Calculated properties

Crystal	Symmetry	System	Theory	Remark	Formation energy [eV]
Al1 Ga5 In1 Sb7	Cm	neutral vacancy on the Ga sublattice (site 3 of 5), 28-atom cell, from the pure elements	DFT-r2SCAN	doubtful	2.42